Calculated properties

At the r2SCAN meta-GGA level, HoNi2P2 in I4/mmm shows a reflectance at 450 nm of 43 %, a reflectance at 550 nm of 43 %, a reflectance at 633 nm of 47 % and a reflectance at 650 nm of 49 %.
According to r2SCAN+rVV10 shifted to the HSE06 gap, TbH<sub>2</sub>I in R-3m (remark: 4f levels left out) has a calculated E<sub>onset</sub> − E<sub>g</sub> of 0.39 eV, a threshold energy for direct absorption of 10 per micrometer of 2.66 eV, a direct optical absorption coefficient α at λ = 589 nm of 0.00 per μm and an ideal solar cell efficiency for a 0.5 μm thick absorber with direct absorption only of 7.8 %.
At the r2SCAN meta-GGA level, Sc<sub>6</sub>HfZr<sub>2</sub> in C2/m shows a compression modulus of 67 GPa.
At the r2SCAN+rVV10 level, C<sub>12</sub>H<sub>11</sub>BrO<sub>4</sub> in P-1 shows a K/μ of 2.42, a v<sub>l</sub> of 3.37 km s⁻¹, a sound velocity v<sub>T</sub> (shear mode) of 1.74 km s⁻¹, an average elastic wave velocity v<sub>m</sub> of 1.95 km s⁻¹, a Θ<sub>D</sub> of 273 K and a minimum phonon thermal conductivity of 0.84 W/mK.
According to r2SCAN meta-GGA, La<sub>4</sub>AgZn in P4/mmm has a d<sub>NN</sub>(La–Zn) of 3.23 Å and a d<sub>NN</sub>(La–Ag) of 3.29 Å.
According to r2SCAN+rVV10, LiTc<sub>2</sub>Br<sub>8</sub> in P1 has an average electron effective mass of 5.20 m0.
At the r2SCAN meta-GGA level, MgRuGe in P4/nmm shows an unscreened free-carrier plasma energy ħω_p of 2.91 eV, a lowest principal unscreened plasma frequency of 1.21 eV, a lowest plasmon energy of 18.52 eV, a quasi-static Q<sub>LSPR</sub> (−ε<sub>1</sub>/ε<sub>2</sub>) at 633 nm of 0.01, a fraction of incident sunlight absorbed by an opaque specimen of 49 % and a luminous transmittance of a 10 nm thick film of 27 %.
According to r2SCAN+U shifted to the HSE06 gap, Cr<sub>2</sub>OCl<sub>2</sub> in Fddd has a refractive index in the long-wavelength limit of 1.91, a high-frequency relative permittivity of 3.66, a RI at 589 nm of 1.96, a Δn (long-wavelength limit) of 0.035, a birefringence value (Δn) at λ = 589 nm of 0.036 and an Abbe number of 25.
According to HSE06 hybrid DFT, AgMgAlCl<sub>6</sub> in P-31c has a calculated E<sub>g</sub> (direct) of 4.68 eV and a bandgap calculated with spin–orbit coupling (SOC) of 4.64 eV.
At the r2SCAN meta-GGA level, Ti<sub>5</sub>AuIn<sub>4</sub> in P4/mmm shows a compression modulus of 106 GPa.
At the r2SCAN shifted to the HSE06 gap level, Zn<sub>3</sub>(BO<sub>3</sub>)<sub>2</sub> in P-1 shows a real part of the refractive index at 589 nm with the electric field 40° off the a axis of 1.65, a n(589 nm) at 43° from c of 1.72 and a n(589 nm) at 52° from c of 1.72.
According to r2SCAN+rVV10, Tl<sub>2</sub>SeO<sub>3</sub> in C2/m has an average QTAIM atomic volume of Tl of 29.2 Å3, an average QTAIM atomic volume of Se of 16.9 Å3 and an average QTAIM atomic volume of O of 15.4 Å3.